{"formula": "CuCo₅", "sg": "C2/m, #12", "xc": "PBEsol", "density [g/cm3]": 9.426, "mean distance to the closest neighbouring atom [Å]": 2.424, "a [Å]": 8.174, "lattice constant b [Å]": 2.459, "cell length c [Å]": 6.939, "interaxial angle β in the conventional cell [degrees]": 115.2}
{"formula": "W₂SSe₂Te", "sg": "P3m1, #156", "xc": "HSEsol", "computed band-gap energy [eV]": 1.1}